According to rev-vdW-DF2, the reaction Mo(N(CH3)2)4(NH2)* + H* → Mo(N(CH3)2)3(NH2)* + HN(CH3)2* on Mo/N-terminated β-Mo2N(001) (remark: this method missed its lab check) has an E_act vs. separately adsorbed reactants of 1.10 eV.
At the r2SCAN+rVV10 level, the band of the skeletal bend at C bonded to O, two Ru and W (mixed with the skeletal bend at C bonded to O and W; skeletal bend at W bonded to five C and four Ru; the highest in wavenumber of 3 such; one mode per cell) at the reacting site before the step W(CO)5* → W(CO)4* + CO* (earlier: W(CO)6 dissociates at its bond to CO) on bare ruthenium (0001) substrate (1.0 nm² cell) (remark: not checked against measurements) shows an integrated IR absorption intensity per cell, polarised along the surface normal of 17 km/mol.
According to hybrid DFT (HSE06), a P-for-Ga substitution in CuAu-ordered GaAlAs2 (an ordered alloy) has a zero-phonon line (ZPL) for electron capture at q = +2 of 1.07 eV, a lattice relaxation energy for electron capture by the +2 charge state of 0.20 eV, an average phonon energy for electron capture in charge state +2 of 29 meV, a lower-bound Huang-Rhys factor for capture of an electron by the defect with charge +2 of 7.0, a classical activation energy for non-radiative electron capture by a centre of charge +2 of 0.92 eV and a vertical emission energy for radiative electron capture by the +2 state of 0.86 eV.
According to rev-vdW-DF2, CCHCHC(O)CCHCHC adsorbed on Pt(111) has a total net Bader charge summed over the adsorbate atoms of -0.52 e, an adsorption-induced work function shift Δφ for a surface area of 1.29 nm² per adsorbate of -0.42 eV and an ω_max of the adsorbate (harmonic) of 3060 1/cm.
At the HISS level, substitutional As on a threefold-coordinated C site with three Si neighbors near the 4H-SiC/SiO2 interface (polar faces) (1.0 Å into the 4H-SiC from interface 2, the C face, (000-1), of 4H-SiC against SiO2) (remark: one site in one model; not checked against measurements) shows a passivation reaction energy (negative if exothermic) exchanging atoms with grey As and graphite (Fermi level at mid-gap of 4H-SiC) of -0.40 eV.
According to r2SCAN+rVV10, a neutral Sc atom on In's site in clean In-adatom InN(0001)-(2×2) surface (1.30 nm² cell) (remark: this method missed its lab check) has a segregation energy to the adatom position, referenced to the fifth layer (negative if favorable) of 3.43 eV, an energy change on moving the solute from the fifth atomic layer to a top-layer site that carries an adatom (negative if favourable) of 0.36 eV, an E_seg from atomic layer 5 to a 3-fold surface-layer site (negative if favourable) of 0.21 eV and a relative energy of the impurity in the third vs. the fifth atomic layer (negative if the third is more stable) of -0.16 eV.
At the transition-state theory on rev-vdW-DF2//r2SCAN+rVV10 level, the reaction O-H* + SnMe4 → O-SnMe3* + CH4 (first ligand exchange) on OH-terminated α-cristobalite SiO2(101) with 4.9 OH nm⁻² as single silanols (1.63 nm² cell) (remark: r2SCAN+rVV10 missed its lab check on barriers) shows a log10 of the rate constant (s⁻¹) for reaction from the adsorbed state at 100 °C of -1.0, a log10 of the rate constant (s⁻¹) for reaction from the adsorbed state at 200 °C of 1.6, a log10 of the rate constant (s⁻¹) for reaction from the adsorbed state at 300 °C of 3.4 and a log10 of the rate constant (s⁻¹) for reaction from the adsorbed state at 400 °C of 4.6.
At the optB88-vdW//rev-vdW-DF2 level, CH3OH* dissociation to CH3O* + H* on CO/Ir(111) with 3.9 CO species/nm² (1.03 nm² cell) (remark: the same calculation in rev-vdW-DF2 missed its lab check on clean surfaces' barriers; any barrier to entering the layer is left out) shows a transition-state energy relative to the gas-phase reactant of 0.15 eV.